First-principles data

Ru$_{5}$Pt$_{3}$ [C2/m, monoclinic] was studied in SevenNet-0 (machine-learned potential), where its min. optical phonon freq. at Γ (imag. as negative) equals -104.5 cm⁻¹.

Within PET-OMAD-S (machine-learned potential), MgTl$_{2}$P$_{2}$ [P6$_{3}$/mmc, hexagonal] is found to have a min. optical phonon freq. at Γ (imag. as negative) of 16.39 cm⁻¹.

Sc$_{3}$FeGa$_{3}$Ge$_{2}$ [P$\bar{6}$2m, hexagonal] was studied in SevenNet-l3i5 (machine-learned potential), where its min. optical phonon freq. at Γ (imag. as negative) equals 100.1 cm⁻¹.

Within DFT (LDA), rhombohedral arsenic (+2% uniaxial strain along [1-100], other dimensions held) is found to have a min. optical phonon freq. at Γ (imag. as negative) of 151.2 cm⁻¹.

Within DFT-PBEsol, AgSbF$_{4}$ [P4/mmm, tetragonal] is found to have a min. optical phonon freq. at Γ (imag. as negative) of -159.9 cm⁻¹, an optical absorption threshold at 10 per micron of 3.886 eV, a R(589 nm) of 12.09 %, a refractive index at 589 nm of 2.066, an extinction coefficient κ (λ = 589 nm) of 0.004 and a refractive index at 193 nm of 1.421.

ScAl2Ga6 [P6/mmm] was studied in MACE-MPA-0 (machine-learned potential) (remark: doubtful: it relaxed to a cell whose proportions differ from the given one's by over 8%), where its min. optical phonon freq. at Γ (imag. as negative) equals -54.44 cm⁻¹.

Pb$_{3}$CdS$_{4}$ [P4/mmm, tetragonal] was studied in DFT (LDA), where its min. optical phonon freq. at Γ (imag. as negative) equals -42.51 cm⁻¹.

Within DFT-PBEsol, NbTi3P2 [I4mm] is found to have a min. optical phonon freq. at Γ (imag. as negative) of 145.4 cm⁻¹.

BaPt$_{2}$Ge [P6$_{3}$/mmc, hexagonal] was studied in SevenNet-l3i5 (machine-learned potential), where its min. optical phonon freq. at Γ (imag. as negative) equals 23.60 cm⁻¹.

Pt3Pd5 [I-4m2] was studied in PET-OMat-S (machine-learned potential), where its min. optical phonon freq. at Γ (imag. as negative) equals 82.46 cm⁻¹.

Within MACE-MPA-0 (machine-learned potential), In$_{3}$Al$_{2}$N$_{2}$Sb$_{3}$ [R3m, rhombohedral] is found to have a min. optical phonon freq. at Γ (imag. as negative) of 26.27 cm⁻¹.

Within DFT-PBEsol, BaNiGe$_{2}$ [Cmcm, orthorhombic] is found to have a min. optical phonon freq. at Γ (imag. as negative) of 74.56 cm⁻¹.

Within DFT-PBEsol, In2Si2O7 [C2/m] (+2% uniaxial strain along [001]) is found to have a min. optical phonon freq. at Γ (imag. as negative) of 107.0 cm⁻¹, a mean high-frequency relative permittivity of 3.472 and a directionally averaged long-wavelength refractive index of 1.863.

Within PET-MAD-S 1.6 (machine-learned potential), MgAg2SiS2Se2 [C2] is found to have a min. optical phonon freq. at Γ (imag. as negative) of 41.85 cm⁻¹.

Within GFN1-xTB (tight binding), Pb$_{4}$CdSe$_{2}$Te$_{3}$ [I4mm, tetragonal] is found to have a min. optical phonon freq. at Γ (imag. as negative) of -71.51 cm⁻¹.

HfZrSn$_{2}$As$_{2}$ [P4mm, tetragonal] was studied in PET-OMAD-S (machine-learned potential), where its min. optical phonon freq. at Γ (imag. as negative) equals 18.58 cm⁻¹.

Within SevenNet-0 (machine-learned potential), HfPtAu7 [Imm2] is found to have a min. optical phonon freq. at Γ (imag. as negative) of 42.41 cm⁻¹.

C$_{9}$H$_{8}$INO$_{2}$S [P$\bar{1}$, triclinic] (at 6 GPa) was studied in HSE06+D3(BJ) (remark: doubtful: the cell isn't fully relaxed), where its min. optical phonon freq. at Γ (imag. as negative) equals 59.86 cm⁻¹.

CsLaIn2Cl6 [R3] was studied in MACE-MPA-0 (machine-learned potential), where its min. optical phonon freq. at Γ (imag. as negative) equals 31.63 cm⁻¹.

Within DFT-PBEsol, LaTlS$_{2}$ [R$\bar{3}$m, rhombohedral] is found to have a min. optical phonon freq. at Γ (imag. as negative) of 45.81 cm⁻¹, a mean high-frequency relative permittivity of 7.267, a directionally averaged long-wavelength refractive index of 2.696 and a birefringence Δn (n$_{e}$ − n$_{o}$) of 0.012.

Within PET-OMAD-S (machine-learned potential), Cu2HgGeS2Te2 [Fmm2] is found to have a min. optical phonon freq. at Γ (imag. as negative) of 21.03 cm⁻¹.

Within r²SCAN+D3(BJ), C$_{4}$H$_{3}$Cl$_{2}$NS [P2$_{1}$/c, monoclinic] is found to have a min. optical phonon freq. at Γ (imag. as negative) of 17.83 cm⁻¹.

PbZn$_{3}$S$_{2}$Se$_{2}$ [Pmm2, orthorhombic] was studied in HSE12s, where its min. optical phonon freq. at Γ (imag. as negative) equals 11.63 cm⁻¹.

Within rVV10, CrSeBr (chromium selenide bromide) [C2/m, monoclinic] is found to have a min. optical phonon freq. at Γ (imag. as negative) of 89.19 cm⁻¹.

Within MACE-MPA-0 (machine-learned potential), LaCoGaSi [Cmcm, orthorhombic] is found to have a min. optical phonon freq. at Γ (imag. as negative) of -68.22 cm⁻¹.

Within MACE-MPA-0 (machine-learned potential), Ti$_{4}$N$_{2}$O$_{5}$ [I4cm, tetragonal] is found to have a min. optical phonon freq. at Γ (imag. as negative) of 76.78 cm⁻¹.

Within PET-MAD-S 1.6 (machine-learned potential), WSn$_{4}$C$_{5}$ [P3m1, trigonal] is found to have a min. optical phonon freq. at Γ (imag. as negative) of 51.55 cm⁻¹.

Fe$_{2}$Pd$_{5}$Ni$_{3}$ [C2/m, monoclinic] was studied in EAM (force field), where its min. optical phonon freq. at Γ (imag. as negative) equals 72.64 cm⁻¹.

Ta$_{3}$Ti$_{4}$ [I4/mmm, tetragonal] was studied in DFT-r2SCAN (remark: doubtful: it relaxed to a cell whose proportions differ from the given one's by over 8%), where its min. optical phonon freq. at Γ (imag. as negative) equals 54.87 cm⁻¹.

MnCr$_{2}$SnSe$_{6}$ [R3, rhombohedral] was studied in MACE-MPA-0 (machine-learned potential), where its min. optical phonon freq. at Γ (imag. as negative) equals 62.69 cm⁻¹.

W$_{2}$B$_{3}$ [Cmcm, orthorhombic] was studied in MACE-MPA-0 (machine-learned potential), where its min. optical phonon freq. at Γ (imag. as negative) equals 54.75 cm⁻¹.

Within DFT-PBEsol, FrCrSe$_{2}$ [R$\bar{3}$m, rhombohedral] is found to have a min. optical phonon freq. at Γ (imag. as negative) of 52.48 cm⁻¹.